| Compound | System | Method | Result |
|---|---|---|---|
| F incorporated interstitially just under the mixed Co–Si termination of CoSi(100) | F: 1.3 at./nm², strongest-binding site ≤ 2.15 Å deep | rev-vdW-DF2 | vertical position of F above the clean surface's outermost atoms -2.00 Å; closest fluorine–silicon contact distance 1.81 Å; closest fluorine–cobalt contact distance 1.96 Å; partial charge on F from Bader analysis -0.88 e |
| interstitially dissolved fluorine just under the stepped (211) face of rhodium | weakest-bound of 4 F_ads per cell (5.6 nm⁻²) taken to its lowest-energy site with depth between 2.15 and 4.3 Å, the rest remaining F_ads | rev-vdW-DF2 | vertical position of F above the clean surface's outermost atoms -3.46 Å; closest fluorine–rhodium contact distance 2.00 Å; nearest-neighbor F–F distance between this atom and the rest of the layer 5.13 Å; partial charge on F from Bader analysis -0.63 e |